We ran rev-vdW-DF2 on CCHCO on Mo(110) and found that its smallest bond length between C of the adsorbate and Mo of the surface is 2.08 Å, its smallest bond length between O of the adsorbate and Mo of the surface is 2.10 Å, its largest C-C bond length inside the adsorbate is 1.46 Å, its r(C–H) within the adsorbate is 1.10 Å and its r(C–O) within the adsorbate is 1.38 Å.